Computed values

acid hydrolysis of the Si–C bond in Si(OH)3-CH2Si(OH)3 (a cluster model of SiC or SiCO) by H3O⁺ in aqueous solution, 3 further explicit waters, etchant at 1 mol/L, dissociative path | ωB97M-V/SMD//B3LYP-D4 (remark: this method missed its lab check; the change with temperature is unreliable; probably too high, as the hydronium must stay beside the bond) | Gibbs energy barrier at 80 °C (largest rise from the reactants or any minimum reached first): 176.0 kJ/mol | log10 of the Eyring rate per bond in s⁻¹ (80 °C, 1 mol/L of etchant): -13.2 | Gibbs energy barrier at 160 °C (largest rise from the reactants or any minimum reached first): 192.8 kJ/mol | log10 of the Eyring rate per bond in s⁻¹ (160 °C, 1 mol/L of etchant): -10.3
Hf(NEtMe)4 adsorbed on fluorinated β-Ga2O3(010), with 2.9 terminal F and 8.7 bridging F per nm², coverage 0.49 per nm², intact | r2SCAN+rVV10 (remark: not checked against measurements; the surface is metastable, as it has a lower form; a bond of the surface opens) | adsorption energy (negative if bound): -3.84 eV
amorphous In-Ga-Zn oxide (In:Ga:Zn = 4:1:1), O atom (bonded to 2 In and 1 Ga; 3.96 Å from the defect) at interstitial H (charge -1; as a hydroxyl; nearest metals Ga at 2.4 Å, In at 2.7 Å, In at 2.7 Å, In at 2.9 Å and In at 3.1 Å) | LAK on r2SCAN geometries (remark: such values missed their lab check; a learned potential made the glass; metals trap two of the electrons, and in HSE06 such forms are almost never as stable as charge +1; includes a lasting rearrangement of the glass) | quadrupole coupling C_Q of ¹⁷O: 4.18 MHz
(101) face of α-cristobalite (SiO2) bearing 4.9 single silanols (≡Si–OH) per square nanometre, reaction O-Zr(NEtMe)3* + NH2 → O-Zr(NEtMe)2(NMeCHMe)* + NH3 (hydrogen abstraction by a radical; following O-H* + Zr(NEtMe)4 → O-Zr(NEtMe)3* + HNEtMe; the grafted Zr is bonded to one O and one OH of the surface), 1.63 nm² cell | rev-vdW-DF2//r2SCAN+rVV10 (remark: not checked against measurements; depends by tenths of an eV on whether the radical is hydrogen-bonded; depends on whether the radical takes a hydrogen bond; the saddle may be that of another motion) | activation barrier (from the adsorbed state): -0.01 eV | transition-state energy (relative to the separated reactants): -0.30 eV | reverse barrier (from the adsorbed products): 0.80 eV | overall barrier (largest rise from any state to a later one, desorption included): 0.20 eV